CuBaAs (space group P-6m2, hexagonal), at the lattice parameters of BaPdAs by HSE → calculated band gap 0.4 eV
CaBaGe4Se10 (space group P1, triclinic) by TM → calculated band gap 0.6 eV
Mg2HfZr3In6 (space group I4mm) by r²SCAN+SOC → calculated band gap 0.0 eV
Sc3InSeTe5 (space group R3m, rhombohedral) by r²SCAN+D3(BJ) → calculated band gap 0.5 eV